First-principles data

formula, space group, system, theory, result
trigonal Ba3Zr2PbO9, No. 164, -, r2SCAN meta-GGA, lattice constant a 5.980 Å; lattice constant c 7.326 Å; density 6.921 g/cm³; mean distance to the nearest neighbour 2.274 Å; shortest distance from O to its first shell of neighbours 2.087 Å; longest distance from O to its first shell of neighbours 2.157 Å
orthorhombic Li3TaSe2Te2, No. 35, -0.75% uniaxial strain along [010], r2SCAN meta-GGA, lattice constant a 8.825 Å; lattice constant b 9.387 Å; lattice constant c 6.447 Å; density 3.824 g/cm³; mean distance to the nearest neighbour 2.529 Å; shortest distance from Li to its first shell of neighbours 2.592 Å
tetragonal Pt5Au, No. 123, +2.4% biaxial strain in the (001) plane, r2SCAN meta-GGA, lattice constant a 2.860 Å; lattice constant c 11.57 Å; density 20.57 g/cm³; mean distance to the nearest neighbour 2.777 Å; shortest distance from Pt to its first shell of neighbours 2.754 Å; longest distance from Pt to its first shell of neighbours 2.863 Å
cubic BaCaZnIn, No. 216, -, r2SCAN meta-GGA, lattice constant a 7.985 Å; density 4.665 g/cm³; mean distance to the nearest neighbour 3.458 Å
TaCuAl, Imma, -, r2SCAN meta-GGA, lattice constant a 4.916 Å; lattice constant b 5.048 Å; lattice constant c 6.923 Å; density 10.49 g/cm³; mean distance to the nearest neighbour 2.600 Å; mean distance from Cu to its 6 nearest neighbours 2.466 Å
tetragonal CsRbTe, No. 129, -, r2SCAN meta-GGA, lattice constant a 6.186 Å; lattice constant c 8.767 Å; density 3.425 g/cm³; mean distance to the nearest neighbour 3.769 Å; shortest distance from Rb to its first shell of neighbours 3.722 Å; longest distance from Rb to its first shell of neighbours 3.722 Å
orthorhombic PdPt5Ag2, No. 71, -0.8% uniaxial strain along [001], r2SCAN meta-GGA, lattice constant a 5.550 Å; lattice constant b 5.571 Å; lattice constant c 8.047 Å; density 17.32 g/cm³; mean distance to the nearest neighbour 2.775 Å; shortest distance from Ag to its first shell of neighbours 2.775 Å
monoclinic SrGeNb2O8, No. 12, -3% biaxial strain in the (001) plane, HSE06 hybrid DFT, lattice constant a 8.613 Å; lattice constant b 5.602 Å; lattice constant c 7.309 Å; density 4.465 g/cm³; mean distance to the nearest neighbour 1.883 Å; shortest distance from Ge to its first shell of neighbours 1.834 Å
hexagonal HfTe, No. 187, at 4 GPa, r2SCAN meta-GGA, lattice constant a 3.694 Å; lattice constant c 3.830 Å; density 11.23 g/cm³; mean distance to the nearest neighbour 2.866 Å; shortest distance from Hf to its first shell of neighbours 2.866 Å; longest distance from Hf to its first shell of neighbours 2.866 Å
rhombohedral SrBi2SnO6, No. 146, at 4 GPa, r2SCAN meta-GGA, lattice constant a 5.956 Å; lattice constant c 14.56 Å; density 8.024 g/cm³; mean distance to the nearest neighbour 2.156 Å
trigonal La2AgIn3, No. 156, -, DFT (PBEsol), lattice constant a 4.877 Å; lattice constant c 7.758 Å; density 7.588 g/cm³; mean distance to the nearest neighbour 3.005 Å
tetragonal PtRhB2, No. 119, at 4.5 GPa, r2SCAN meta-GGA, lattice constant a 3.767 Å; lattice constant c 7.363 Å; density 10.16 g/cm³; mean distance to the nearest neighbour 1.915 Å; shortest distance from Pt to its first shell of neighbours 2.128 Å; longest distance from Pt to its first shell of neighbours 2.128 Å